Simulation summary

| Compound | Symmetry | System | Method | Remark | Result |
|---|---|---|---|---|---|
| HfZrTaS6 | P312 | neutral S vacancy (V_{S}), 27-atom cell, chemical potentials of the pure elements | DFT (LDA) | doubtful: it includes the strain energy of another functional's geometry | ΔE_f 3.49 eV |
| SrMg5P4(11-20) slab | P-3m1 | 4.2 Å thin film | HISS | - | calculated energy band gap 2.32 eV |